DFT (PBEsol) run on SrPd2Sb2 (space group P4/nmm) finished: electronic density of states near the Fermi level (within about 0.2 eV) = 0.459 states/eV per atom